DFT results

Cu2 Ge1 Ti1 in P4/mmm, #123 was studied in OFR2, where its volume equals 13.4 Å³/atom.